First-principles data

formula  space group  system  method  remark  result  measured
rhombohedral Ge₃Si₁₁  R3m  [0001] axis strained uniaxially by -1%  revTPSS  doubtful: the gap is so narrow that the bands may be inverted  electron effective mass 0.28 electron masses  -
rhombohedral MgZnSn₂O₆  R3  -  GGA-PBEsol  -  elastic Debye temperature 475.3 K  -
CuAlTe2  -  sheet, +1.5% uniaxial strain in its plane, at right angles to a shortest lattice vector  PW91  -  hole mass (harmonic mean over directions) 0.396 m_e; energy relative to the unstrained cell 1.443 meV/atom  -
alpha-WO₃  P4/nmm  under uniaxial strain of +2.25% in the [001] direction, other dimensions fixed  GGA-PBEsol  doubtful  electron effective mass 0.24 electron masses  unstrained WO3 (P21/c): electron mass = 0.9 m_e (298 K, approximate value)